DFT results

## CrFe3 [Fm-3m]
PET-OMat-S (machine-learned potential) results
alloy formation energy referenced to the Im-3m phases of chromium and iron: 35.62 meV per atom

## H<sub>2</sub>NaO<sub>2</sub>Rb [#6], neutral F<sub>i</sub> defect, 36-atom supercell, +1% in-plane biaxial strain, (001)-oriented in the ordered crystal's frame
GGA-PBE results
M<sub>tot</sub> per cell: 1 Bohr magnetons
highest spin moment of any atom: 0.054 Bohr magnetons

## Al<sub>2</sub>Au<sub>2</sub>Th [#67], Cd<sub>Au</sub> defect (5-fold site), 1 of 12 replaced
r²SCAN results
DOS within ~0.4 eV of E<sub>F</sub>: 0.360 states/eV per atom

## GeSb<sub>2</sub>Se<sub>2</sub>Te<sub>2</sub> [#160]
r²SCAN+rVV10 results
remark: doubtful
CBM effective mass: 0.14 m0

## Hf5N5O2 [C2/m]
SCAN results
remark: doubtful: it includes the strain energy of another functional's geometry
formation energy from the elements: -2.41 eV atom⁻¹

## HgZn7Se8 [Pm]
GGA-PBE results
hole effective mass (harmonic mean over directions): 0.231 m0

## δ-WN [P-6m2], (11-20) surface, 8.6 Å film
GGA-PBE results
mean NN distance: 2.136 Å
slab thickness between the outermost nuclei: 7.035 Å
minimum distance between any two atoms: 2.096 Å

## ilmenite-type LiNbO<sub>3</sub> [#148], neutral v<sub>Nb</sub> defect, supercell size: 40 atoms, reference: pure elements
PET-OMat-S (machine-learned potential) results
formation enthalpy: 15.17 eV

## Cd<sub>3</sub>Sc [#194], (0001) slab, 4.9 Å thick
GGA-PBE results
mean NN distance: 2.991 Å
slab thickness between the outermost nuclei: 2.959 Å
minimum distance between any two atoms: 2.991 Å

## YRu3B2 [P6/mmm], neutral Y vacancy, 36-atom cell
r²SCAN results
average outward movement of the atoms coordinating the defect site: -0.015 Å
greatest distance moved by any host atom: 0.397 Å

## C<sub>2</sub>HfTa [#123]
GGA-PBEsol results
formation energy from the elements: -0.87 eV atom⁻¹

## InAlSb2 [P3m1], neutral In interstitial, 36-atom cell
DFT-LDA results
remark: doubtful
M<sub>tot</sub> per cell: 0.002 Bohr magnetons
highest spin moment of any atom: 0.000 Bohr magnetons